First-principles data

hexagonal Ir19Sc5P12 (space group P-62m) by r2SCAN meta-GGA => magnetic moment 0.00 Bohr magnetons per atom
triclinic ZnC6O3NH14Cl (space group P-1) by r²SCAN+rVV10 => magnetic moment 0.00 Bohr magnetons per atom
Sr2Sb2S5 (space group Pca21) by r²SCAN+rVV10 => magnetic moment 0.00 Bohr magnetons per atom
Ba2PI (space group R-3m) by r2SCAN meta-GGA => magnetic moment 0.00 Bohr magnetons per atom